Simulation summary

| Crystal | System | Method | Remark | Result |
|---|---|---|---|---|
| amorphous Al2O3 on amorphous InGaZnO4 | In atom (bonded to 4 O at 2.07 to 2.25 Å; 2.3 Å from the defect's centre; 5.9 Å into the amorphous InGaZnO4 from the other interface) at an O vacancy (charge +2; 6.4 Å into the amorphous InGaZnO4 from the interface) in a stack | HSE06 ΔSCF | atoms' shifts narrowly missed their lab check; one small model of the interface; includes a wider rearrangement of the stack; atoms move off their sites; the defect has rebonded away from its first site | In 3d binding energy shift relative to the average inside the defect-free amorphous InGaZnO₄ 0.92 eV |
| amorphous InGaZnO_x (In/Ga/Zn molar ratio 1/1/2) | In atom (with a share of the trapped electrons; neighbours O at 2.11 and 2.16 Å; nearest metal Ga at 3.18 Å; 2.97 Å from the defect) at interstitial H (charge -1; as a hydroxyl; nearest metals Ga at 2.3 Å, Zn at 2.4 Å, In at 3.0 Å, Ga at 3.1 Å and In at 3.1 Å) | HSE06 ΔSCF on r²SCAN geometries | not checked against measurements; a learned potential made the glass; it may ionize in a larger cell; metals trap two of the electrons, and in HSE06 such forms are almost never as stable as charge +1; without the cell's charged background, about 0.2 eV higher per unit of positive charge | In 3d core-level binding energy shift relative to the In average in the defect-free film -0.88 eV |
| amorphous InGaZnO_x (In/Ga/Zn molar ratio 1/3/2) | In atom (neighbours O at 2.12, 2.13, 2.14, 2.22, 2.26 and 2.27 Å; nearest metal Zn at 2.98 Å; 3.53 Å from the defect) at an O vacancy (charge +2; the missing O was bonded to 2 Ga; nearest metals Ga at 1.6 Å, Ga at 2.7 Å, Zn at 2.8 Å, Ga at 3.1 Å and In at 3.5 Å) | r²SCAN ΔSCF | not checked against measurements; a learned potential made the glass; includes a lasting rearrangement of the glass; without the cell's charged background, about 0.2 eV higher per unit of positive charge | In 3d core-level binding energy shift relative to the In average in the defect-free film -0.46 eV |
| amorphous InGaZnO_x (In/Ga/Zn molar ratio 3/2/1) | In atom (with a share of the trapped electrons; neighbours O at 2.13, 2.13 and 2.18 Å; nearest metal Zn at 3.04 Å; 1.7 Å from the defect) at an O vacancy (charge 0; the missing O was bonded to 2 In, 1 Ga and 1 Zn; nearest metals In at 1.7 Å, Ga at 1.8 Å, Zn at 2.2 Å, In at 2.4 Å and In at 3.4 Å) | r²SCAN ΔSCF | not checked against measurements; a learned potential made the glass | In 3d core-level binding energy shift relative to the In average in the defect-free film -0.31 eV |
| baddeleyite-type HfO₂ | nearest-neighbor In_Hf–Al_Hf pair, charge -2, atom: In with 7 O at 2.11 to 2.54 Å, part of the defect | PBEsol ΔSCF on r²SCAN geometries | such values missed their lab check, which had only other elements | In 3d core-level binding energy shift relative to substitutional In on the Hf site in charge state -1 -0.04 eV |
| amorphous In-Ga-O with In:Ga = 1:1 | In atom (neighbours O at 2.06, 2.08, 2.08, 2.17 and 2.18 Å; nearest metal In at 3.27 Å; 2.61 Å from the defect) at interstitial H (charge +1; as a hydroxyl; nearest metals In at 2.5 Å, In at 2.6 Å, In at 2.7 Å, Ga at 2.8 Å and Ga at 2.8 Å) | r²SCAN ΔSCF | not checked against measurements; a learned potential made the glass; includes a lasting rearrangement of the glass; without the cell's charged background, about 0.2 eV higher per unit of positive charge | In 3d core-level binding energy shift relative to the In average in the defect-free film 0.32 eV |
| amorphous In-Zn oxide (In:Zn = 2:1) | In atom (with a share of the trapped electrons; neighbours O at 2.13, 2.13, 2.15 and 2.53 Å; nearest metal In at 2.84 Å; 2.26 Å from the defect) at an O vacancy holding one H (charge -1; as H on metal; the missing O was bonded to 4 In; nearest metals In at 2.0 Å, In at 2.2 Å, In at 2.3 Å, In at 2.6 Å and Zn at 3.5 Å) | r²SCAN ΔSCF | not checked against measurements; a learned potential made the glass; it may ionize in a larger cell; metals trap two of the electrons, and in HSE06 such forms are almost never as stable as charge +1; without the cell's charged background, about 0.2 eV higher per unit of positive charge | In 3d core-level binding energy shift relative to the In average in the defect-free film -0.25 eV |
| amorphous HfO₂ on an amorphous In₃GaZn₂O₈ substrate | In atom (bonded to 5 O at 2.11 to 2.25 Å; 2.4 Å from the defect's centre; 0.1 Å into the amorphous In3GaZn2O8 from the interface) at an O vacancy (charge +2; 0.7 Å into the amorphous In3GaZn2O8 from the interface) in a stack | r²SCAN ΔSCF on HSE06 geometries | atoms' shifts narrowly missed their lab check; one small model of the interface; not converged with the cell's size | ΔE_B(In 3d) relative to the same atom in the defect-free system 0.62 eV |
| amorphous In-Ga-Zn oxide (In:Ga:Zn = 3:1:1) | In atom (with a share of the trapped electrons; neighbours O at 2.15, 2.17, 2.20, 2.21 and 2.39 Å; nearest metal In at 2.87 Å; 6.51 Å from the defect) at interstitial H (charge -1; as a hydroxyl; nearest metals Ga at 2.4 Å, Ga at 2.4 Å, In at 3.0 Å, In at 3.0 Å and Zn at 3.3 Å) | r²SCAN ΔSCF | not checked against measurements; a learned potential made the glass; metals trap two of the electrons, and in HSE06 such forms are almost never as stable as charge +1; includes a lasting rearrangement of the glass; without the cell's charged background, about 0.2 eV higher per unit of positive charge | In 3d core-level binding energy shift relative to the In average in the defect-free film -0.32 eV |
| amorphous InGaZnO_x (In/Ga/Zn molar ratio 2/1/3) | metal atom (of those within 4 Å) whose 1s level changes most at an O vacancy (charge +2) | r²SCAN ΔSCF | not checked against measurements; a learned potential made the glass; without the cell's charged background, about 0.2 eV higher per unit of positive charge; some sites include a lasting rearrangement of the glass | In 3d ⟨ΔE_b⟩ over 13 In sites (zero at the mean In binding energy of the film without defects) 0.35 eV; In 3d XPS binding-energy shift from the element's average in the defect-free film (lowest of 13 sites occupied by In) -0.10 eV; In 3d chemical shift with respect to the average In 3d binding energy in the defect-free film, highest of 13 sites where that atom is indium 1.20 eV; ΔE_B(In 3d) relative to the In average in the defect-free film (mean of the 3 sites coordinated to 4 O) 0.32 eV; ΔE_B(In 3d) relative to the In average in the defect-free film (mean of the 8 sites coordinated to 5 O) 0.22 eV; Zn 2p ⟨ΔE_b⟩ over 17 Zn sites (zero at the mean Zn binding energy of the film without defects) 0.39 eV |
| amorphous InGaZnO_x (In/Ga/Zn molar ratio 10/1/1) | In atom (with a share of the trapped electrons; neighbours O at 2.08, 2.09 and 2.24 Å; nearest metal In at 2.92 Å; 1.36 Å from the defect) at an O vacancy (charge 0; the missing O was bonded to 4 In; nearest metals In at 1.4 Å, In at 2.1 Å, In at 2.2 Å, In at 2.5 Å and In at 3.8 Å) | HSE06 ΔSCF on r²SCAN geometries | not checked against measurements; a learned potential made the glass; it may ionize in a larger cell | In 3d core-level binding energy shift relative to the In average in the defect-free film -0.35 eV |
| amorphous HfO2 on amorphous In2O3 | In atom (bonded to 4 O at 2.04 to 2.12 Å and 1 F at 2.21 Å; bonded to the added F; 0.7 Å into the amorphous HfO2 from the interface) at an O vacancy with added F (charge +1; 2.3 Å into the amorphous HfO2 from the interface) in a stack | r²SCAN ΔSCF on HSE06 geometries | atoms' shifts narrowly missed their lab check; one small model of the interface; includes this model's interface dipole | In 3d binding energy shift relative to the average inside the defect-free amorphous In₂O₃ 0.39 eV |
| amorphous In₂O₃ (a-In₂O₃) | In atom (with a share of the trapped electrons; neighbours O at 2.11, 2.12, 2.15 and 2.35 Å; nearest metal In at 3.05 Å; 4.42 Å from the defect) at interstitial H (charge -1; as a hydroxyl; nearest metals In at 2.6 Å, In at 2.7 Å, In at 2.8 Å, In at 2.8 Å and In at 2.9 Å) | HSE06 ΔSCF on r²SCAN geometries | not checked against measurements; a learned potential made the glass; metals trap two of the electrons, and in HSE06 such forms are almost never as stable as charge +1; includes a lasting rearrangement of the glass; without the cell's charged background, about 0.2 eV higher per unit of positive charge | In 3d core-level binding energy shift relative to the In average in the defect-free film -0.07 eV |
| amorphous In-Zn-O with In:Zn = 5:1 | metal with a share of the trapped electrons at an O vacancy (charge 0) | LAK ΔSCF on r²SCAN geometries | not checked against measurements; a learned potential made the glass; most sites may ionize in a larger cell; some sites aren't minima in HSE06; some sites include a lasting rearrangement of the glass | In 3d ⟨ΔE_b⟩ over 33 In sites (zero at the mean In binding energy of the film without defects) -0.26 eV; In 3d XPS binding-energy shift from the element's average in the defect-free film (lowest of 33 sites occupied by In) -0.75 eV; In 3d chemical shift with respect to the average In 3d binding energy in the defect-free film, highest of 33 sites where that atom is indium 0.39 eV; 1σ scatter in ΔE_B(In 3d) over 33 sites where the atom is In 0.30 eV; ΔE_B(In 3d) relative to the In average in the defect-free film (mean of the 9 sites coordinated to 3 O) -0.22 eV; ΔE_B(In 3d) relative to the In average in the defect-free film (mean of the 17 sites coordinated to 4 O) -0.25 eV |
| amorphous InGaZnO_x (In/Ga/Zn molar ratio 2/3/1) | In atom (neighbours O at 2.07, 2.11, 2.27 and 2.38 Å; H at 1.78 Å; nearest metal Ga at 3.28 Å; 1.65 Å from the defect) at an O vacancy holding one H (charge -1; as H on metal; the missing O was bonded to 2 In and 1 Ga; nearest metals In at 1.6 Å, Ga at 2.4 Å, In at 2.4 Å, Ga at 2.8 Å and Zn at 3.1 Å) | HSE06 ΔSCF on r²SCAN geometries | not checked against measurements; a learned potential made the glass; metals trap two of the electrons, and in HSE06 such forms are almost never as stable as charge +1; without the cell's charged background, about 0.2 eV higher per unit of positive charge | In 3d core-level binding energy shift relative to the In average in the defect-free film -0.24 eV |
| amorphous In-Zn-O with In:Zn = 1:5 | In atom (with a share of the trapped electrons; neighbours O at 2.12, 2.15 and 2.20 Å; nearest metal Zn at 2.73 Å; 4.56 Å from the defect) at interstitial H (charge -1; as a hydroxyl; nearest metals Zn at 2.4 Å, Zn at 2.6 Å, Zn at 2.7 Å, Zn at 2.9 Å and Zn at 3.0 Å) | LAK ΔSCF on r²SCAN geometries | not checked against measurements; a learned potential made the glass; it may ionize in a larger cell; metals trap two of the electrons, and in HSE06 such forms are almost never as stable as charge +1; without the cell's charged background, about 0.2 eV higher per unit of positive charge | In 3d core-level binding energy shift relative to the In average in the defect-free film -1.00 eV |
| amorphous HfO₂ on an amorphous InGaZn₄O₇ substrate | In atom (bonded to 5 O at 2.11 to 2.20 Å; 5.0 Å from the defect's centre; 2.9 Å into the amorphous InGaZn4O7 from the interface) at an O vacancy with added 2 H (charge +4; 2.0 Å into the amorphous InGaZn4O7 from the interface) in a stack | HSE06 ΔSCF | atoms' shifts narrowly missed their lab check; one small model of the interface; includes a wider rearrangement of the stack; the passivant doesn't stay bonded at the defect | ΔE_B(In 3d) relative to the same atom in the defect-free system 0.91 eV |
| amorphous In-Zn-O with In:Zn = 1:1 | In atom (with a share of the trapped electrons; neighbours O at 2.15, 2.28, 2.28 and 2.30 Å; nearest metal In at 2.96 Å; 5.11 Å from the defect) at interstitial H (charge -1; as a hydroxyl; nearest metals Zn at 2.6 Å, Zn at 2.6 Å, In at 2.7 Å, In at 2.7 Å and Zn at 3.0 Å) | r²SCAN ΔSCF | not checked against measurements; a learned potential made the glass; it may ionize in a larger cell; metals trap two of the electrons, and in HSE06 such forms are almost never as stable as charge +1; includes a lasting rearrangement of the glass; without the cell's charged background, about 0.2 eV higher per unit of positive charge | In 3d core-level binding energy shift relative to the In average in the defect-free film 0.06 eV |
| amorphous InGaZnO_x (In/Ga/Zn molar ratio 1/4/1) | In atom (with a share of the trapped electrons; neighbours O at 2.08, 2.17 and 2.19 Å; nearest metal Ga at 2.67 Å; 1.57 Å from the defect) at an O vacancy (charge 0; the missing O was bonded to 1 In, 1 Ga and 1 Zn; nearest metals Ga at 1.5 Å, In at 1.6 Å, Zn at 2.2 Å, Ga at 3.3 Å and Ga at 3.6 Å) | r²SCAN ΔSCF | not checked against measurements; a learned potential made the glass | In 3d core-level binding energy shift relative to the In average in the defect-free film 0.09 eV |
| amorphous In-Ga-O with In:Ga = 3:1 | nearest metal to an H on metal at an O vacancy holding one H (charge +1) | r²SCAN ΔSCF | not checked against measurements; a learned potential made the glass; without the cell's charged background, about 0.2 eV higher per unit of positive charge; some sites include a lasting rearrangement of the glass | In 3d ⟨ΔE_b⟩ over 14 In sites (zero at the mean In binding energy of the film without defects) 0.14 eV; In 3d XPS binding-energy shift from the element's average in the defect-free film (lowest of 14 sites occupied by In) -0.14 eV; In 3d chemical shift with respect to the average In 3d binding energy in the defect-free film, highest of 14 sites where that atom is indium 0.40 eV; mean In 3d binding-energy shift of the 3 sites coordinated by 4 O and 1 H, referenced to the mean for In in the defect-free film 0.23 eV; mean In 3d binding-energy shift of the 10 sites coordinated by 5 O and 1 H, referenced to the mean for In in the defect-free film 0.09 eV |